Mo(CH2CHCH2)Cp(CO)2 adsorbed on Mo(110) precovered with 1.7 (Cp) per nm², 1.75 nm² cell
functional: rev-vdW-DF2
remark: this method missed its lab check on clean surfaces; an adsorbed state may be short-lived; it may split as it lands
adsorption energy difference from the bare surface (positive if weaker): 0.12 eV